WCo in P4/mmm / DFT (PBEsol) / phonon-limited basal-plane resistivity at room temperature: 7.163 μΩ·cm / ρ$_c$ (phonon-limited, 300 K): 7.756 μΩ·cm / electron-phonon coupling parameter: 0.266 / mean free path of electrons at room temperature: 11.60 nm
palladium iridium germanide PdIrGe in No. 129 / SCAN (remark: doubtful: it includes the strain energy of another functional's geometry) / formation energy per atom: -0.28 eV atom⁻¹
silver cadmium aluminum selenide AgCd$_2$AlSe$_4$ in No. 121 / HSE06 hybrid DFT / computed E$_g$^dir: 1.839 eV
yttrium zirconium phosphide YZrP$_2$ in No. 166 / PET-OMAD-S (machine-learned potential) (remark: without LO-TO splitting) / highest-frequency Γ mode without LO–TO splitting: 349 cm^-1